DFT results

Task: estimate the r²SCAN-D4//ωB97X-D3(BJ) result for the gas-phase ion-pair formation e⁻ + Me2SO → CH3SO⁻ + CH3⁺ + e⁻ (parent molecule: dimethyl sulfoxide) (remark: not checked against measurements).
Answer: reaction threshold energy from thermochemistry at 0 K 11.31 eV

Task: estimate the ωB97M-V//ωB97X-D3(BJ) result for dissociative electron attachment to gas-phase Si(OSiH$_3$) giving Si⁻ + SiH$_3$O (remark: not checked against measurements).
Answer: reaction threshold energy from thermochemistry at 0 K 3.95 eV